DFT results

According to DD-r2SCAN, a substitutional S impurity at the O site in monoclinic ZrO₂ (O site surrounded by 3 Zr atoms averaging 2.09 Å away, m_tot(q = +2) = 0 μB, m_tot(q = +1) = 1 μB) (remark: it has rearranged away from the named sites; a lower electronic state was found; one charge is never the lowest (negative U); the host also self-traps holes; such values missed their lab check) has a vertical emission energy if radiative (hole capture at charge +1) of 0.50 eV and a vertical photoionization energy (hole release from charge +2) of 5.11 eV.
At the HSE06 level, the S–vacancy pair in c-Si (M_tot = 1 μ_B at q = +1, M_tot = 0 μ_B at q = 0) (remark: the spin is unsure; such energies were too low in their lab check) shows a vertical emission energy if radiative (electron capture at charge +1) of 0.29 eV, a vertical photoionization energy (electron release from charge 0) of 0.86 eV, a vertical emission energy if radiative (hole capture at charge 0) of 0.28 eV and a vertical photoionization energy (hole release from charge +1) of 0.85 eV.
At the r²SCAN level, a Ta interstitial in monoclinic HfO₂ (M_tot = 1 μ_B at q = +4, M_tot = 0 μ_B at q = +3) (remark: the spin is unsure; such energies were too low in their lab check) shows a vertical emission energy if radiative (electron capture at charge +4) of 1.51 eV and a vertical photoionization energy (electron release from charge +3) of 2.98 eV.
According to DD-r2SCAN, Cu at a substitutional site in α-Ge (M_tot = 2 μ_B at q = -1, M_tot = 1 μ_B at q = -2) (remark: the spin is unsure; depends on the cell's size; such values missed their lab check) has a vertical emission energy if radiative (electron capture at charge -1) of 0.29 eV, a vertical photoionization energy (electron release from charge -2) of 0.38 eV, a vertical emission energy if radiative (hole capture at charge -2) of 0.33 eV and a vertical photoionization energy (hole release from charge -1) of 0.42 eV.
At the DD-r2SCAN level, a substitutional N impurity at the O site in monoclinic Ga₂O₃ (O site surrounded by 3 Ga atoms averaging 1.91 Å away, m_tot(q = +2) = 1 μB, m_tot(q = +1) = 0 μB, q = +1 not in its ground-state configuration) (remark: such values missed their lab check) shows a vertical emission energy if radiative (electron capture at charge +2) of 0.95 eV and a vertical photoionization energy (electron release from charge +1) of 4.63 eV.
At the HSE06 level, Cr on Si's site in beta-Si3N4 [P63/m] (net spin 3 μB at charge -1 and 4 μB at charge -2) (remark: such energies were too low in their lab check) shows a vertical emission energy if radiative (electron capture at charge -1) of 0.87 eV, a vertical photoionization energy (electron release from charge -2) of 2.40 eV, a vertical emission energy if radiative (hole capture at charge -2) of 3.37 eV and a vertical photoionization energy (hole release from charge -1) of 4.90 eV.
At the HISS level, a substitutional Be impurity at the Si site in 4H-SiC [P6₃mc] (at the h site of Si, total magnetic moment 1 μ_B for q = -1 and 0 μ_B for q = -2) (remark: such values missed their lab check) shows a vertical emission energy if radiative (electron capture at charge -1) of 1.31 eV, a vertical photoionization energy (electron release from charge -2) of 2.93 eV, a vertical emission energy if radiative (hole capture at charge -2) of 0.75 eV and a vertical photoionization energy (hole release from charge -1) of 2.37 eV.
At the HISS level, Ru at a substitutional site in C [Fd-3m] (M_tot = 0 μ_B at q = 0, M_tot = 1 μ_B at q = -1) (remark: such values missed their lab check) shows a vertical emission energy if radiative (electron capture at charge 0) of 0.35 eV, a vertical photoionization energy (electron release from charge -1) of 1.06 eV, a vertical emission energy if radiative (hole capture at charge -1) of 4.96 eV and a vertical photoionization energy (hole release from charge 0) of 5.67 eV.
At the DD-r2SCAN level, the Ga self-interstitial in InGaZnO₄ [P2/m] (no cation disorder, net spin moment 1 μB in charge state +2 and 0 μB in charge state +1, charge state +2 being a metastable configuration) (remark: one charge is never the lowest (negative U); the same atoms are lower as another defect; such values missed their lab check) shows a vertical emission energy if radiative (electron capture at charge +2) of 0.14 eV, a vertical photoionization energy (electron release from charge +1) of 1.87 eV, a vertical emission energy if radiative (hole capture at charge +1) of 2.21 eV and a vertical photoionization energy (hole release from charge +2) of 3.94 eV.
According to HSE06, a Pt interstitial in quartz (SiO₂) [P3₂21] (M_tot = 0 μ_B at q = +2, M_tot = 1 μ_B at q = +1) (remark: such energies were too low in their lab check) has a vertical emission energy if radiative (electron capture at charge +2) of 4.05 eV, a vertical photoionization energy (electron release from charge +1) of 7.29 eV, a vertical emission energy if radiative (hole capture at charge +1) of 0.53 eV and a vertical photoionization energy (hole release from charge +2) of 3.78 eV.
According to HISS, a Co interstitial in α-Al₂O₃ (M_tot = 3 μ_B at q = +2, M_tot = 2 μ_B at q = +1) (remark: such values missed their lab check) has a vertical emission energy if radiative (electron capture at charge +2) of 3.90 eV, a vertical photoionization energy (electron release from charge +1) of 6.54 eV, a vertical emission energy if radiative (hole capture at charge +1) of 2.90 eV and a vertical photoionization energy (hole release from charge +2) of 5.54 eV.
At the r²SCAN level, a C interstitial in w-AlN (M_tot = 1 μ_B at q = +1, M_tot = 2 μ_B at q = 0) (remark: the spin is unsure; such energies were too low in their lab check) shows a vertical emission energy if radiative (electron capture at charge +1) of 1.70 eV, a vertical photoionization energy (electron release from charge 0) of 3.74 eV, a vertical emission energy if radiative (hole capture at charge 0) of 1.16 eV and a vertical photoionization energy (hole release from charge +1) of 3.20 eV.
At the HSE06 level, a substitutional Fe impurity at the In site in c-In₂O₃ (In site surrounded by 6 O atoms averaging 2.18 Å away, m_tot(q = +2) = 3 μB, m_tot(q = +1) = 4 μB, q = +1 not in its ground-state configuration) (remark: a lower electronic state was found; such energies were too low in their lab check) shows a vertical emission energy if radiative (electron capture at charge +2) of 1.13 eV.
According to HSE06, a substitutional Ir impurity at the Ga site in wurtzite GaN (M_tot = 1 μ_B at q = +1, M_tot = 2 μ_B at q = 0) (remark: such energies were too low in their lab check) has a vertical emission energy if radiative (electron capture at charge +1) of 0.69 eV, a vertical photoionization energy (electron release from charge 0) of 1.90 eV, a vertical emission energy if radiative (hole capture at charge 0) of 1.31 eV and a vertical photoionization energy (hole release from charge +1) of 2.53 eV.